1. HfZrO4 (HZO) (Pc), interstitial H next to Sc at the Hf position, polar orthorhombic phase, Hf and Zr in alternate (001) planes, charge -1, spin 1/2, about C1 symmetry, nucleus: Zr with 7 O at 2.05 to 2.25 Å, 3.54 Å from the atom with the most spin: PBEsol on HSE06 geometries (remark: hardly checked against measurements for such a metal; this charge is never the stable one; much of the isotropic part may be the PAW potential's error; the isotropic part is numerically unsure by about 3 MHz; the orbital term is left out, and may be large; the isotropic part lacks core polarization) ⁹¹Zr isotropic hyperfine coupling constant -13.1 MHz
2. monoclinic ZrO2 (P21/c), C on O's site next to Ge on Zr's site, charge -1, spin 1/2, on the O site with 4 Zr at a mean 2.21 Å, about C1 symmetry, nucleus: Zr with 6 O at 2.02 to 2.34 Å and 1 C at 2.32 Å, 2.32 Å from the atom with the most spin: PBEsol on HSE06 geometries (remark: this charge is never the stable one; the isotropic part is numerically unsure by about 3 MHz; the isotropic part lacks core polarization) ⁹¹Zr isotropic hyperfine coupling constant -16.2 MHz